crystal; system; functional; remark; result
free-standing (001) slab of nonpolar orthorhombic (Pbcn) ZrO2 with 6 cation layers; indexing cell: 5.0 × 5.6 × 5.2 Å, adsorbates: none; r2SCAN+rVV10; "this method missed its lab check; the Pbcn crystal isn't quite a minimum; the film left that phase as it relaxed, and what it became depends on the search"; "percent change in the distance between cation planes 1 and 2 with respect to the bulk (counting inward from each surface and averaging the two) -13.1 %; percent change in the distance between cation planes 2 and 3 with respect to the bulk (counting inward from each surface and averaging the two) 7.4 %; percent change in the distance between cation planes 3 and 4 with respect to the bulk (counting inward from each surface and averaging the two) -11.4 %"
freestanding (-111)-oriented monoclinic HfO2 (P21/c) thin film with a thickness of 5 cation layers; 1 O replaced by 2 F apiece on each surface per 44 Å² cell; r2SCAN+rVV10; not checked against measurements; "percent change in the distance between cation planes 1 and 2 with respect to the bulk (counting inward from each surface and averaging the two) -0.5 %; percent change in the distance between cation planes 2 and 3 with respect to the bulk (counting inward from each surface and averaging the two) 0.0 %"
a free-standing (001) film of 6 cation layers cut from monoclinic (P21/c) Hf0.5Zr0.5O2; Hf and Zr in alternate planes, at -3% biaxial strain, bare; r2SCAN+rVV10; this method missed its lab check; "interlayer relaxation between cation layers 1 and 2 relative to the bulk (numbered from the surface with the higher vacuum level) 0.8 %; interlayer relaxation between cation layers 2 and 3 relative to the bulk (numbered from the surface with the higher vacuum level) 0.4 %; interlayer relaxation between cation layers 3 and 4 relative to the bulk (numbered from the surface with the higher vacuum level) 0.2 %; interlayer relaxation between cation layers 4 and 5 relative to the bulk (numbered from the surface with the higher vacuum level) 0.3 %; interlayer relaxation between cation layers 5 and 6 relative to the bulk (numbered from the surface with the higher vacuum level) 0.5 %"
a free-standing (210) film of 11 cation layers cut from rock salt (Fm-3m) MgO; bare; r2SCAN+rVV10; this method missed its lab check; "percent change in the distance between cation planes 1 and 2 with respect to the bulk (counting inward from each surface and averaging the two) 2.0 %; percent change in the distance between cation planes 2 and 3 with respect to the bulk (counting inward from each surface and averaging the two) -21.6 %; percent change in the distance between cation planes 3 and 4 with respect to the bulk (counting inward from each surface and averaging the two) 15.4 %; percent change in the distance between cation planes 4 and 5 with respect to the bulk (counting inward from each surface and averaging the two) -2.9 %; percent change in the distance between cation planes 5 and 6 with respect to the bulk (counting inward from each surface and averaging the two) -0.1 %"
6-cation-layer unsupported (001) slab of anatase TiO2 (space group I41/amd); (2×2) surface cell of 57 Å², 1 H2O adsorbed per side; r2SCAN+rVV10; not checked against measurements; "percent change in the distance between cation planes 1 and 2 with respect to the bulk (counting inward from each surface and averaging the two) -0.9 %; percent change in the distance between cation planes 2 and 3 with respect to the bulk (counting inward from each surface and averaging the two) 0.2 %; percent change in the distance between cation planes 3 and 4 with respect to the bulk (counting inward from each surface and averaging the two) 0.0 %"
(10-10) slab in vacuum with 4 cation layers cleaved from bulk wurtzite AlN (space group P6_3mc); no adsorbates; r2SCAN+rVV10; this method missed its lab check; "percent change in the distance between cation planes 1 and 2 with respect to the bulk (counting inward from each surface and averaging the two) -2.8 %; percent change in the distance between cation planes 2 and 3 with respect to the bulk (counting inward from each surface and averaging the two) -0.8 %"
a free-standing (100) film of 6 cation layers cut from θ (C2/m) Al2O3; indexed on a 11.8 × 2.9 × 5.6 Å cell, at -2% biaxial strain, bare; r2SCAN+rVV10; this method missed its lab check; "percent change in the distance between cation planes 1 and 2 with respect to the bulk (counting inward from each surface and averaging the two) -0.2 %; percent change in the distance between cation planes 2 and 3 with respect to the bulk (counting inward from each surface and averaging the two) -0.5 %; percent change in the distance between cation planes 3 and 4 with respect to the bulk (counting inward from each surface and averaging the two) 0.0 %"